Simulation summary

Task: estimate the transition-state theory on optB88-vdW//r2SCAN+rVV10 (no better than guessing on published processes) result for the initial uptake of tetrakis(tert-butoxo)hafnium with no inhibitor on clean Cu(111) compared with amorphous Ta$_2$O$_5$ with an OH density of 4.7 nm⁻² (at 10 Pa precursor) (remark: r2SCAN+rVV10 missed its lab check on sticking probabilities; first steps on ideal surfaces, not a film's selectivity; one patch of a glass that a learned potential made; the limits are for a further step that takes 1 s or no time; the slab has a lower form; this approach missed its lab check on selectivity; uptake on Ta2O5 may be too high).
Answer: lower limit of log10 of the uptake-rate ratio Cu(111)/Ta$_2$O$_5$ at 250 °C -4.0, lower limit of log10 of the uptake-rate ratio Cu(111)/Ta$_2$O$_5$ at 350 °C -6.5, upper bound of log_10(r_Cu(111)/r_Ta$_2$O$_5$), r = uptake rate, at 250 °C -1.0 and upper bound of log_10(r_Cu(111)/r_Ta$_2$O$_5$), r = uptake rate, at 350 °C -2.1